First-principles data

Crystal	Symmetry	Case	Theory	Result
Sr2In2O5	C2/m	self-trapped hole	r2SCAN meta-GGA	polaron self-trapping energy 0.55 eV; Et − Ev 1.39 eV; lattice deformation energy 0.84 eV; hopping energy barrier E_hop 0.24 eV
ZnCN2	I-42d	Er on Zn's site, in equilibrium with the phases into which the crystal would decompose	r2SCAN with HSE06 band edges	defect formation energy with EF halfway between the VBM and CBM 1.38 eV
CoxNi1−xSi (x = 0.25)	P2_13	randomly mixed alloy	r2SCAN meta-GGA	cell volume per atom 10.9 Å3/atom
LaLuxRh1−xO3 (x = 0.25)	Pnma	randomly mixed alloy	HSE06 hybrid DFT	computed energy band gap 2.40 eV